DFT (LDA) predicts that diarsenic triselenide (As$_2$Se$_3$) (space group C2/m, #12) (-3% uniaxial strain along [100]) has a computed E$_g$ of 0.41 eV. In the lab, unstrained As2Se3 (amorphous) shows an optical gap of 1.75 eV (approximate).
HSE12 gives Ag$_2$HgGeTe$_4$ (space group I$\bar{4}$2m, #121) a computed E$_g$ of 0.52 eV.
mBEEF predicts that B1 zinc monoselenide has a computed E$_g$ of 0.00 eV. Experimentally, ZnSe (phase not stated) has a band gap of 2.8 eV (77 K).
r²SCAN50 predicts that CsAlSeS (space group Ama2, #40) (+0.5% uniaxial strain along [001]) has a computed E$_g$ of 6.35 eV.
DFT (r2SCAN) predicts that chalcopyrite AISe (space group I$\bar{4}$2d, #122) has a computed E$_g$ of 0.39 eV. Measurements on it find a band gap of 1.18 eV.
hybrid DFT (HSE06) predicts that SrScPd$_2$Al (space group I$\bar{4}$m2, #119) has a computed E$_g$ of 0.00 eV.
HSE06+D3(BJ) gives Tl$_4$BiSb$_3$ (space group I4/mmm, #139) a computed E$_g$ of 0.00 eV.
B1WC predicts that ordered NaInTe$_{0.5}$Se$_{1.5}$ (space group C2, #5) (on the lattice of Ag2In2TeSe3) has a computed E$_g$ of 2.44 eV.